Within PBEsol (partly with r2SCAN force constants) + T-matrix and Boltzmann transport, Zn_i in 3C-SiC (space group No. 216) ([defect] = 1×10²⁰ cm⁻³, q = +2, ignoring scattering from mobile carriers) (remark: the same calculation in r2SCAN missed its lab check on dopants that give free carriers; the defect's scattering is probably a little low; may not be converged in the phonon mesh) is found to have a lattice thermal conductivity at 300 K with a boundary scattering length of 20 nm of 27.2 W m-1 K-1, a lattice thermal conductivity at 300 K with a boundary scattering length of 100 nm of 55.6 W m-1 K-1 and a lattice thermal conductivity at 300 K with a boundary scattering length of 1000 nm of 90.5 W m-1 K-1.